Computed values

Formula & System & Functional & Remark & Result \\
\hline
dissociation step *Mo(CO)2(NO) → *Mo(CO)(NO) + *CO on the (111) facet of Mo & - & r2SCAN+rVV10//rev-vdW-DF2 & this method puts whole depositions too far uphill & reaction energy with each species adsorbed separately -0.08 eV \\
elementary step CH$_2$C(CH)C(CH$_2$)O* + O* → CH$_2$C(C)C(CH$_2$)O* + OH* on Ru(10$\bar{1}$1) & - & r2SCAN+rVV10//rev-vdW-DF2 & not checked against measurements & reaction energy with each species adsorbed separately 0.10 eV \\
amorphous HfO$_2$ with 6.7 OH per nm² plus the O-MoO$_2$Cl* groups left by O-H* + MoO$_2$Cl$_2$ → O-MoO$_2$Cl* + HCl & reaction MoO2Cl* + H2 → MoHOCl(OH)*, surface cell area 1.19 nm² & ωB97M-V//r2SCAN+rVV10 & not checked against measurements; one patch of a glass that a learned potential made & ΔE, separated reactants → adsorbed products 0.12 eV \\
clean TiSi$_2$(001) with the C54 structure & reaction Ru(dmbd)(CO)3 → C9H9O3Ru* + H* (by C-H scission; Ru(dmbd)(CO)3 = tricarbonyl(2,3-dimethylbutadiene)ruthenium), surface cell area 1.57 nm² & r2SCAN+rVV10 & not checked against measurements; other bonds change too; the slab has a lower form & ΔE, separated reactants → adsorbed products -2.41 eV \\